Crystal & Space group & Case & Method & Remark & Result \\
\hline
densified non-crystalline SiO$_2$ & - & one NH3 molecule, at the migration bottleneck of one glass model, inside a ring with 8 Si and 8 O members, centred 1.74 Å from the nearest atom before gas insertion, tightest contact 1.82 Å from guest H to host O & r²SCAN on r²SCAN+rVV10 geometries & not checked against measurements; the glass is a bond-switching model; one of the path's saddles is unconfirmed, so the barrier may be too low; a lower path may be missing & overall permeation barrier along the optimal minimum-energy path (MEP) through the glass, referenced to the isolated gas species 1.21 eV; E$_a$ for diffusion (highest transition state on the easiest route through the glass vs. the most stable site) 1.56 eV \\
a-HfO$_2$ with a surface OH coverage of 6.7 per nm² & - & reaction OH* + Si(nBu)(OH)3 → C4H11O3Si* + H2O (Si(nBu)(OH)3 = butyltrihydroxysilane), 1.19 nm² surface unit cell, gas-phase pressure of 10 Pa & transition-state theory on ωB97M-V//r²SCAN+rVV10 & r2SCAN+rVV10 missed its lab check on sticking probabilities; a lower path may exist; one patch of a glass that a learned potential made; with estimated vibrations & log10 of the net turnover frequency in s⁻¹ at 150 °C, neglecting competing reactions 4.3; log10 of the net turnover frequency in s⁻¹ at 250 °C, neglecting competing reactions 4.3; log10 of the net turnover frequency in s⁻¹ at 350 °C, neglecting competing reactions 4.3; log10 of the net turnover frequency in s⁻¹ at 450 °C, neglecting competing reactions 4.2 \\
amorphous Al$_2$O$_3$ surface at a coverage of 7.2 OH per nm² & - & O atom (bonded to C and Si, and to Al of the surface) of intact adsorbed SiMe3(OMe), 0.90 nm⁻² coverage & PBEsol ΔSCF on r²SCAN+rVV10 geometries & not checked against measurements; one small patch, and a learned potential made the glass; the surface is metastable, as it has a lower form & core-level O 1s binding-energy shift (relative to O bonded to C and Si in gaseous SiMe3(OMe)) 0.91 eV \\
anatase TiO$_2$ & I4$_1$/amd & $\mathrm{In_{i}}$ diffusion, path: the lowest for long-range travel, charge +3 & HSE06 & not checked against measurements & migration energy 0.97 eV; activation volume for migration (positive when the barrier increases with pressure) -6.1 Å3; biaxial strain sensitivity of the activation energy for migration, (001) plane, tension positive 90 meV/%; lowest (signed) strain coefficient of the migration energy among orientations, under uniaxial tension along [100] -92 meV/%; (∂E$_m$/∂ε)_max over orientations, uniaxial stress along [100], tension positive 164 meV/% \\
a-In–Ga–Zn–O with cation ratio In:Ga:Zn = 2:1:2 & - & In atom (bonded to 6 O; to 5 O without the defect; 3.87 Å from the defect) at interstitial H (charge -1; as H on metal; nearest metals Zn at 1.6 Å, In at 2.1 Å, Zn at 2.5 Å, Ga at 2.5 Å and Zn at 3.2 Å) & LAK on r²SCAN geometries & such values missed their lab check, which had only other elements; a learned potential made the glass; usually not the lowest form at this charge; includes a lasting rearrangement of the glass & QCC C_Q for In-115 163 MHz \\
the gas-phase addition RuO4 + H2 → RuO2(OH)2 & - & - & transition-state theory with Eckart tunneling on ωB97M-V//ωB97X-D3(BJ) & not checked against measurements; may be far slower at low pressure & log10 per-collision reaction probability (HPL, 100 °C) -10.6; log10 per-collision reaction probability (HPL, 200 °C) -9.0; log10 per-collision reaction probability (HPL, 300 °C) -8.0; log10 per-collision reaction probability (HPL, 400 °C) -7.2 \\
amorphous ternary oxide containing indium and gallium in a mole ratio of 1 to 5 & - & O atom (bonded to 3 Ga; 3.22 Å from the defect) at an O vacancy holding one H (charge -1; as H on metal; the missing O was bonded to 1 In and 3 Ga; nearest metals Ga at 1.5 Å, Ga at 2.1 Å, Ga at 2.1 Å, In at 2.3 Å and In at 3.5 Å) & HSE06 on r²SCAN geometries & such values missed their lab check; a learned potential made the glass; metals trap two of the electrons, and in HSE06 such forms are almost never as stable as charge +1 & nuclear quadrupole coupling constant C_Q of ¹⁷O 5.62 MHz \\
beta-Ga2O3 & C2/m & interstitial O next to interstitial O, charge +1, spin 1/2, about C1 symmetry, nucleus: Ga with 6 O at 1.91 to 2.04 Å, 2.02 Å from the atom with the most spin & r²SCAN on HSE06 geometries & this charge is never the stable one & nuclear quadrupole coupling constant (NQCC) of gallium-69 12.1 MHz; spin density integrated over the atom's Voronoi cell -0.002 electrons \\
Bi_Cl point defect in suspended monolayer BiOCl & - & - & dielectric-dependent range-separated hybrid r²SCAN & a further charge may be stable & q$_{max}$ (stable charge states) 2 e; lowest accessible stable charge state q -2 e \\
reactant complex (RC) for the abstraction WOCl$_4$(g) + SiH$_3$(g) → WOCl$_3$(g) + SiH$_3$Cl(g) & - & 2S+1 = 2 & PW6B95-D3(BJ)//ωB97X-D3(BJ) & not checked against measurements; strong spin-orbit coupling is left out & H − H(separated reactants) at 298 K -17.2 kJ/mol \\
tetragonal P42/nmc ZrO$_2$ with Si and Ti substituting 6.25% and 6.25% of the cations, respectively & - & fully relaxed Zr$_{28}$Si$_2$Ti$_2$O$_{64}$ supercell, one special quasi-random structure & r²SCAN & not checked against measurements; the tetragonal cell is distorted, and is tetragonal only on average; the cell is held, and may deform if free & ε$_∞$ (mean) 5.03 \\
Si vacancy with added H near the interface of SiO2 on the polar faces of 4H-SiC & - & 3.2 Å from the SiO$_2$/4H-SiC(0001) Si-face interface (interface 1), on the 4H-SiC side & r²SCAN & one site in one model; a metastable level in HSE06; the defect moves or rebonds away from this site; a broken-symmetry spin state; the same calculation in HSE06 missed its lab check & trap energy E$_T$ − E$_V$ for the +1/0 transition, with E$_V$ of 4H-SiC 0.70 eV \\
gas-phase ion-pair formation e⁻ + GaH2Et → GaHEt⁺ + H⁻ + e⁻ & - & - & B2GP-PLYP-D3(BJ)//ωB97X-D3(BJ) & not checked against measurements & thermodynamic threshold energy at 0 K 9.10 eV \\
polar α-In$_2$Se$_3$-type monolayer In$_2$S$_3$ covered with a monolayer of SnSe$_2$ & - & 1×1 on 1×1 unit cells, mismatch taken up by the polar layer, its dipole directed away from SnSe$_2$, which is on the side with sixfold coordination & rev-vdW-DF2 & not checked against measurements & valence band edge E$_v$ relative to the vacuum above the top surface -6.165 eV; CBM vs. vacuum (top surface) -5.857 eV \\
a-In–Ga–Zn–O with cation ratio In:Ga:Zn = 4:2:3 & - & Zn atom (bonded to 4 O; 3.67 Å from the defect) at an O vacancy holding two H (charge +2; as one H on metal and a hydroxyl; the missing O was bonded to 3 In; nearest metals In at 2.0 Å, In at 2.2 Å, In at 2.2 Å, Ga at 3.0 Å and Zn at 3.1 Å) & LAK on r²SCAN geometries & such values missed their lab check; a learned potential made the glass & ⁶⁷Zn quadrupole coupling constant (C_Q) -31.3 MHz \\
rutile-type TiO$_2$ with 2 substitutional Al on the Ti sublattice and 1 vacancy on the O sublattice per 16-formula-unit cell & - & lowest-energy configuration found, (110) film under +1% biaxial strain, space group Cm, ideal rutile axes with a ≤ b, single domain at 0 K and constant strain & LDA & the same calculation in r2SCAN+rVV10 missed its lab check; the rutile cell can't hold a distortion that may lower it; for one orientation of the dopants; the cell is polar, so this may be a frozen ferroelectric's response; r2SCAN+rVV10 missed a lab check of how strain shifts anatase's soft mode; undoped rutile TiO2 comes out much too soft & out-of-plane ΔP at 1 MV/cm (softer polarity) 5.54 μC/cm2; out-of-plane energy storage density at 1 MV/cm (softer polarity) 2.72 J/cm³ \\
AlB2-type Ga$_2$Ba & - & r²SCAN geometry & r²SCAN + Boltzmann transport with a constant mean free path & this method missed its lab check; the mean Hall coefficient's sign depends on the scattering that is assumed; so anisotropic that a polycrystal's value can lie far from the mean & low-field Hall coefficient R$_0$ for H ∥ a at T = 295 K -15.5 ×10⁻¹⁰ m³/C; low-field ordinary Hall coeff. (295 K, B ∥ c, n-type negative) 7.91 ×10⁻¹⁰ m³/C; ordinary Hall coefficient R$_0$ in the weak-field limit at 295 K, averaged over directions (negative for electron-like carriers) -7.67 ×10⁻¹⁰ m³/C \\
polar Pca2₁ Hf$_{0.5}$Zr$_{0.5}$O$_2$ containing Ba on 3.12% of cation sites together with compensating O-site vacancies on 1.56% of O sites & - & biaxially strained (-3%) (111) film, one Zr$_{16}$Hf$_{15}$BaO$_{63}$ special quasi-random supercell, monodomain state, direction 1 the long axis and direction 3 the polar axis, with P measured from fluorite & r²SCAN & not checked against measurements & effective thin-film piezoelectric coefficient d$_{33}$,f (substrate-clamped, along the surface normal) -5.43 pm/V \\
amorphous ternary oxide containing indium and gallium in a mole ratio of 3 to 1 & - & O atom (bonded to 2 In and 1 Ga; to 3 In and 1 Ga without the defect; 2.52 Å from the defect) at an O vacancy holding one H (charge -1; as H on metal; the missing O was bonded to 2 In and 1 Ga; nearest metals In at 2.0 Å, In at 2.0 Å, In at 3.4 Å, In at 3.4 Å and In at 3.5 Å) & HSE06 on r²SCAN geometries & such values missed their lab check; a learned potential made the glass; metals trap two of the electrons, and in HSE06 such forms are almost never as stable as charge +1 & nuclear quadrupole coupling constant C_Q of ¹⁷O 3.57 MHz \\
amorphous InGaZnO4 of low density (5.53 g/cm³) & - & O atom (bonded to 1 Ga and 2 Zn; 3.51 Å from the defect) at an O vacancy (charge +2; the missing O was bonded to 2 In and 1 Zn; nearest metals Zn at 2.8 Å, In at 2.9 Å, Zn at 3.2 Å, In at 3.3 Å and Ga at 3.6 Å) & LAK on r²SCAN geometries & such values missed their lab check; a learned potential made the glass & nuclear quadrupole coupling constant C_Q of ¹⁷O 5.15 MHz \\
uncovered W(110) vs. NH$_2$/NH-terminated amorphous Si$_3$N$_4$ (4.3 and 4.3 per nm² respectively) & - & initial uptake of dichlorobis(cyclopentadienyl)hafnium after the inhibitor aniline (100 Pa; a layer with a one-molecule gap in each cell wherever it stays), 10 Pa precursor partial pressure & transition-state theory on rev-vdW-DF2//r²SCAN+rVV10 (no better than guessing on published processes) & this method missed its lab check on sticking probabilities; first steps on ideal surfaces, not a film's selectivity; one patch of a glass that a learned potential made; the limits are for a further step that takes 1 s or no time; the reference surface relaxed to a lower form; the slab has a lower form; this approach missed its lab check on selectivity; uptake on W(110) may be too high & lower bound on the base-10 logarithm of the uptake rate on W(110) relative to Si$_3$N$_4$ at 250 °C 5.0; lower bound on the base-10 logarithm of the uptake rate on W(110) relative to Si$_3$N$_4$ at 350 °C 2.1; upper bound for the uptake rate on W(110) relative to that on Si$_3$N$_4$, as log10, at 250 °C 7.3; upper bound for the uptake rate on W(110) relative to that on Si$_3$N$_4$, as log10, at 350 °C 7.0 \\
Cu segregant at the Ta-terminated Rh(111)/WC-type TaN(0001) coincidence interface & - & one impurity atom per 1.00 nm², near-coincidence match of 16:13 surface cells, in-plane rotation 13.9°, misfit accommodated by straining TaN 1.5% and 1.5% & r²SCAN & not checked against measurements; an idealized interface, with no sites tried inside the TaN; the host has moments that may be an artifact; the conductor would break within itself first & surface segregation energy E$_{seg}$^surf relative to substitution in bulk Rh, solute on the Rh fracture surface (negative if bound) -0.40 eV \\
amorphous Si3N4 with 4.3 NH2 and 4.3 NH per nm² & - & reaction C4H7O2* + H2 → nPrCOOH + H* at a full inhibitor layer of butanoic acid (bound by nPrCOOH + NH2* → C4H7O2* + NH3; 4.3 per nm²), 1.16 nm² cell, gas at 10 Pa & transition-state theory on ωB97M-V//r²SCAN+rVV10 & r2SCAN+rVV10 missed its lab check on layers' densities and losses; its edge-sharing tetrahedra may be unusually reactive; one patch of a glass that a learned potential made; the loss may only thin the layer; the slab has a lower form & log10 of the net turnover frequency in s⁻¹ at 150 °C, neglecting competing reactions -22.7; log10 of the net turnover frequency in s⁻¹ at 250 °C, neglecting competing reactions -18.0; log10 of the net turnover frequency in s⁻¹ at 350 °C, neglecting competing reactions -14.7; log10 of the net turnover frequency in s⁻¹ at 450 °C, neglecting competing reactions -12.4 \\
Mn_Al at the Σ5 (310)[001] STGB of CsCl-type RhAl & - & 1 solute atom per 0.84 nm² & RPBE & not checked against measurements & Rice-Wang change in work of separation per solute atom, solute at its most stable site on either fracture surface (negative if embrittling) 0.07 eV \\